Calculated properties

DFT (r2SCAN) predicts that Zr2CrAg (No. 139) has a net moment of 0.00 μB/atom.
r²SCAN+rVV10 gives FeBi (No. 191) an energy of formation of 0.38 eV/atom.